| crystal | system | method | remark | distance from Rh to its nearest atom [Å] |
|---|---|---|---|---|
| an extra Rh atom in amorphous Ta3N5 | charge +2, mean over cells' lowest sites | DFT-r2SCAN | this method missed its lab check; a learned potential made the glass | 2.04 |
| amorphous Nb2O5 with one added Rh atom | q = -1, ensemble mean over amorphous models, lowest-energy site in each | DFT-r2SCAN | this method missed its lab check; a learned potential made the glass | 2.06 |
| amorphous MgSiO3 with one added Rh atom | q = +3, ensemble mean over amorphous models, lowest-energy site in each | DFT-r2SCAN | this method missed its lab check; a learned potential made the glass | 1.98 |
| an extra Rh atom in amorphous LaAlO3 | charge -1, mean over cells' lowest sites | DFT-r2SCAN | this method missed its lab check; a learned potential made the glass | 2.04 |